DFT results

α-copper pyroarsenate, at a temperature of 300 K by r²SCAN -> 90% quantile of the κ_L-weighted phonon frequency distribution 216 cm-1
garnet-type Ca3Ga2Ge3O12, at a temperature of 300 K by r²SCAN -> 50% quantile of the κ_L-weighted phonon frequency distribution 55 cm-1, 90% quantile of the κ_L-weighted phonon frequency distribution 151 cm-1